Calculated properties

crystal, symmetry, method, calculated Eg^dir [eV]
ZnGaVO4, C2/m, HSE06, 2.85